Calculated properties

boundary diffusion of Ag in fcc Ir along the Σ11 (113)[11̄0] symmetric tilt boundary | RPBE (remark: the same calculation in r2SCAN missed its lab check) | energy barrier for migration along [11̄0] of the pair formed by Ag on an Ir site and an Ir vacancy 1.66 eV | energy barrier for migration along [332̄] of the pair formed by Ag on an Ir site and an Ir vacancy 2.57 eV